Computed values

With rev-vdW-DF2, we obtain for the reaction Hf(cyclo[CCHCHCHCH])CpCl* → HfCpCl* + cyclo[CCHCHCHCH]* on Hf/N-terminated HfN(100) a Hf-C distance in the transition state (breaking bond) of 4.12 Å, a magnitude of the transition state's imaginary frequency (rigid slab) of 7 cm-1, a net Bader charge on the adsorbate in the transition state of -1.46 e and a zero-point correction to the forward barrier of -0.04 eV.